DFT results

crystal  space group  system  theory  result
Pb₂SnTiO₆  P4/mmm  under an applied pressure of 9 GPa  PET-MAD-S 1.6 (machine-learned potential)  mean atomic volume 12 A^3/atom
Co₂PdNi  R-3m  -2% equibiaxial strain in (0001)  DFT (PBEsol)  mean atomic volume 11 A^3/atom
Ce  P6₃/mmc  -  PET-OMat-S (machine-learned potential)  energy relative to fcc 77.74 meV per atom
CoP₂O₆  C2/c  -  DFT (PBEsol)  mean atomic volume 11 A^3/atom
SiC₅  P3m1  -  PET-MAD-S 1.6 (machine-learned potential)  formation enthalpy 0.4 eV per atom
Ti4CN3  C2/m  +2.25% biaxial strain in the (001) plane, other dimensions held  r2SCAN meta-GGA  density of states N(E) averaged over approximately E_F ± 0.2 eV 0.383 states/eV per atom; strain energy per atom 19.76 meV per atom; average in-plane stress (tensile positive) 14.16 GPa
C15 CaPt₂  -  -  DFT-LDA  density of states N(E) averaged over approximately E_F ± 0.2 eV 0.702 states/eV per atom
In₂SiGeO₇  Cm  +1.6% strain applied along the [001] axis  DFT (PBEsol)  unit-cell parameter a 6.571 Å; b-axis length 8.716 Å; cell parameter along the c axis 4.926 Å; D_calc 5.325 g/cm3; ⟨d_NN⟩ 1.766 Å; shortest bond length from O to its first coordination sphere 1.614 Å